At the r2SCAN level, an O atom (bonded to 2 Ga and 2 Zn; 3.20 Å from the defect) at interstitial H (charge +1; as a hydroxyl; nearest metals Ga at 2.3 Å, Zn at 2.4 Å, Zn at 2.8 Å, Ga at 3.0 Å and Ga at 3.3 Å) in amorphous Ga-Zn-O with Ga:Zn = 5:1 (remark: such values missed their lab check; a learned potential made the glass) shows a quadrupole coupling C_Q of ¹⁷O of -2.90 MHz and a field-gradient asymmetry η of 0.60.
At the RPBE//r2SCAN+rVV10 level, the reaction O-H* + ZnEt2 → O-ZnEt* + C2H6 (first ligand exchange) on hydroxylated β-Ga₂O₃(010) bearing 5.8 terminal and 5.8 bridging OH groups per nm² (slab area 1.37 nm² per cell) (remark: r2SCAN+rVV10 missed its lab check on barriers) shows an activation barrier (from the adsorbed state) of 0.39 eV, a transition-state energy (relative to the separated reactants) of 0.86 eV, a reverse barrier (from the adsorbed products) of 1.95 eV and an overall barrier (largest rise from any state to a later one, desorption included) of 0.86 eV.
At the r2SCAN+rVV10 level, an isolated Pt atom adsorbed at the B-type ledge of Mg(0001) (triangular microfacet geometry) (remark: the adatom is metastable, as it's lower once it enters or rearranges the surface) shows an energy at the step's foot relative to the terrace of -1.135 eV.
At the r2SCAN+rVV10 level, a gain peak (mostly the O-H stretch of weakly hydrogen-bonded OH bonded to Si) in the infrared difference spectrum (after less before, reacting groups only, field normal to the surface, 20 cm-1 line width) of the step O-HfCl3* + MeNH2 → O-HfCl2(NHMe)* + HCl (earlier: HfCl4 binds at O-H and loses Cl as HCl) on α-cristobalite SiO₂(101) slab bearing 4.9 single silanols (≡Si-OH) per square nanometer of surface (supercell cross-section 1.6 nm²) (remark: such values missed their lab check in r2SCAN+rVV10; the product may have lower forms) shows a harmonic wavenumber of 3796 cm-1.
According to B3LYP-D4/C-PCM with 12 explicit outer waters, [WO₂(C₂H₃O₂)(OH)(H₂O)₂](aq) (octahedral, singlet, ligand bound by 1 carboxyl O; ligand, in any protonation state: acetate) has a mean bond length from W to the ligand's carboxyl O of 2.054 Å, a mean bond length from W to oxo of 1.750 Å, a mean bond length from W to hydroxide of 1.884 Å, a mean bond length from W to water of 2.228 Å, a number of hydrogen bonds donated to the outer waters of 4 and a number of hydrogen bonds accepted from the outer waters of 5.
According to HSE06 on r2SCAN geometries, an extra Ir atom in OSG (SiCOH) with a CH3:Si ratio of 1:3 (total charge -1, E_F halfway between the band edges, sample mean over cells with the metal at each cell's lowest-energy site) (remark: not checked against measurements; the glass is a bond-switching model) has a solution energy (against a free Ir atom) of -1.56 eV.
At the r2SCAN+rVV10 level, MoF6 adsorbed on bare bixbyite Y2O3(111) (coverage 0.52 per nm², intact) (remark: at best metastable, as a reacted form is lower in r2SCAN+rVV10) shows a deformation energy of the surface of 1.52 eV, a deformation energy of the adsorbate of 3.63 eV, an interaction energy of the deformed adsorbate and surface of -8.47 eV and a nonlocal dispersion term of the adsorption energy of -0.37 eV.
According to rev-vdW-DF2, an Te/Te-interfaced GaSe-type Ga₂SeTe bilayer, atomic planes Se-Ga-Ga-Te-Te-Ga-Ga-Se from the bottom, sliding AbbA BccB to AbbA CaaC (atomic planes listed from the bottom, A/B/C for anions and a/b/c for cations) (remark: the same calculation in r2SCAN+rVV10 missed its lab check; sensitive to the choice of valence shells) has a width of a shear domain wall (Frenkel-Kontorova model) of 3.94 nm.
According to PBE0-D3(BJ)//ωB97X-D3(BJ), the reactant complex of the gas-phase ligand exchange Cu(P(CH3)3)(acac) + SiH3N(CH3)2 → Cu(N(CH3)2)(P(CH3)3) + SiH3OC(CH3)(CHC(CH3)(O)) (singlet; acac: acetylacetonate) (remark: not checked against measurements) has an enthalpy at 298 K relative to the separated reactants of -41.3 kJ/mol.
According to r2SCAN on PBEsol geometries, a random distribution of Ga on the Mo sublattice of molybdenum (Mo) in Im3̄m, #229 (concentration of 12.0 per 100 host sites) has a density of states at the Fermi level of 0.55 states/(eV atom).
According to r2SCAN+rVV10, a Crᵢ center in antimonselite (antimony(III) selenide) has a distance from the Cr atom to its nearest neighbour, Se (charge +3) of 2.49 Å, a distance from the Cr atom to its nearest neighbour, Se (charge +2) of 2.51 Å, a distance from the Cr atom to its nearest neighbour, Se (charge -1) of 2.41 Å and a distance from the Cr atom to its nearest neighbour, Se (charge -3) of 2.41 Å.
At the r2SCAN on HSE06 geometries level, a Sr_Hf center in polar orthorhombic hafnium dioxide in Pca2₁, #29 (charge -1, spin 1/2, about C1 symmetry, nucleus: Sr with 8 O at 2.32 to 3.04 Å, part of the defect, 2.33 Å from the atom with the most spin) (remark: this charge is never the stable one; the electron may be partly the host's own) shows a quadrupole coupling eQVzz/h of ⁸⁷Sr of -57.6 MHz and a net spin on the atom (in its Voronoi cell) of 0.021 electrons.
At the r2SCAN+rVV10 level, the etch step CH3Cl(g) → CH3 (on 1 O) + Cl (on 1 Ti), with the surface's Ti-O parted (CH3Cl breaking its C-Cl bond) on bare anatase TiO₂(001) surface (1.28 nm^2 surface supercell) (remark: not checked against measurements; the surface is metastable, as it has a lower form) shows an activation barrier (from the adsorbed state) of 0.84 eV, a transition-state energy (relative to the separated reactants) of 0.21 eV and a reverse barrier of 1.70 eV.
At the harmonic transition-state theory on RPBE//rev-vdW-DF2 level, CH₃OH* decomposition to CH₂OH* and H* on the (111) face of iridium carrying 1.9 acetylacetonate groups per square nanometer (1.61 nm² cell, acac: acetylacetonate) (remark: the reactant is unbound in this method, so this means little) shows a log10 of the forward rate constant in s⁻¹ (200 °C) of 8.5, a log10 of the forward rate constant in s⁻¹ (300 °C) of 9.3 and a log10 of the forward rate constant in s⁻¹ (400 °C) of 10.0.
According to LAK with a full core hole on r2SCAN geometries, an O atom (neighbours In at 2.01 Å (which has 6 O), In at 2.10 Å (6 O), In at 2.11 Å (6 O)) in amorphous phase of In-Ga-Zn-O with 10:1:1 cation stoichiometry (no defects, quench #7, broadening = 1 eV, energy calibrated to expt. ZnO peak) (remark: such values missed their lab check; a learned potential made the glass) has a peak energy of the O K-edge absorption (5th of 5 peaks) of 546.1 eV.
According to HSE06, wurtzite ZnS with Ca on 25% of the cation sites (stress-free, one quasi-random Zn36Ca12S48 cell) (remark: not checked against measurements) has a longitudinal sound speed along c at open circuit of 4.89 km/s.
At the rev-vdW-DF2 level, MoF6 adsorbed on Si-terminated Mo3Si(110) precovered with 17.7 Mo per nm² (1.35 nm² cell) (remark: it may split as it lands) shows a net Bader charge on the adsorbate of -2.08 e, a work function change on adsorption of 1.06 eV and a highest harmonic wavenumber of the adsorbate of 592 cm-1.
At the HSE06 level, the Ni-adatom defect on free-standing monolayer GeS in the puckered phase (remark: the same atoms are lower as another defect; such sites, shapes and spins missed their lab check) shows a distance from the Ni atom to its nearest neighbour, S (charge -2) of 2.15 Å and a Bader charge of the Ni atom (charge -2) of -0.26 e.
According to DD-RSH-CAM, a Mo_Al center in ordered Ga₀.₅Al₀.₅Sb in P4̄m2, #115 (ordered alloy) has a distance from the Mo atom to its nearest neighbour, Sb (charge +1) of 2.67 Å, a displacement of the Mo atom from the lattice site (charge +1) of 0.07 Å, a distance from the Mo atom to its nearest neighbour, Sb (charge 0) of 2.69 Å, a displacement of the Mo atom from the lattice site (charge 0) of 0.13 Å, a distance from the Mo atom to its nearest neighbour, Sb (charge -1) of 2.71 Å and a displacement of the Mo atom from the lattice site (charge -1) of 0.05 Å.
According to r2SCAN+rVV10, a Cl atom (in AlCl2; bonded to Al, and to Ta of the surface) of the adsorbed product of the step AlCl3 → AlCl2* + Cl* on bare Ta(110) (coverage 0.81 per nm²) (remark: the product may have lower forms) has a bond length Cl-Al of 2.34 Å, a bond length Cl-Ta (to the surface) of 2.50 Å and a height above the adsorbate-free surface's top heavy atom of 2.7 Å.
At the r2SCAN+rVV10 level, aluminum- and silicon-doped Pca2_1 ZrO₂ with the two dopants on 6.25% and 3.12% of the cation sites respectively and 1.56% of the O sites vacant for charge compensation (fully relaxed, one Zr₂₉Al₂SiO₆₃ SQS, uniform shift-across (SA) switching path through Pbcm, O passing through the cation planes) (remark: the polar phase is strongly distorted) shows a mean travel of the anions relative to the cations of 0.877 Å and an effective charge of an anion over its travel of -2.00 e.
At the r2SCAN level, a Ga atom (bonded to 4 O; 3.11 Å from the defect) at interstitial H (charge -1; as H on metal; nearest metals Ga at 1.5 Å, Ga at 2.5 Å, Ga at 2.8 Å, Ga at 3.0 Å and Ga at 3.1 Å) in amorphous Ga-Zn-O with Ga:Zn = 2:1 (remark: not checked against measurements; a learned potential made the glass; usually not the lowest form at this charge; without the cell's charged background, about 0.2 eV higher per unit of positive charge; with the core hole its sign may differ) shows an initial-state Ga 1s binding-energy shift (relative to its element's mean in the defect-free film) of -0.20 eV and an initial-state Ga 1s binding-energy shift (relative to the same atom without the defect) of 0.12 eV.
According to harmonic transition-state theory on rev-vdW-DF2, the surface reaction CF₂C(O)CHC(CF₃)O* → CF₃C(O)CHC(CF)O* + F* over η2-CuAl(001) (Al/Cu termination, b < c < a setting) (remark: this method missed its lab check on barriers; no saddle, as the path falls straight to the products) has a log10 of the forward rate constant in s⁻¹ (200 °C) of 12.2, a log10 of the forward rate constant in s⁻¹ (300 °C) of 12.3, a log10 of the forward rate constant in s⁻¹ (400 °C) of 12.4 and a log10 of the backward rate constant in s⁻¹ (300 °C, per site at unit coverages) of -4.2.
At the RPBE ΔSCF on r2SCAN+rVV10 geometries level, a C atom (in CO; bonded to O, and to Cu of the surface) of the adsorbed product of the step CoCp(CO)2 → Co(C5H5)(CO)* + CO* on bare Cu(110) (coverage 0.93 per nm²) (remark: its lab check passed, but had no case like this; the product may have lower forms) shows a core-level C 1s binding energy (from the Fermi level, calibrated to one measured line) of 285.94 eV.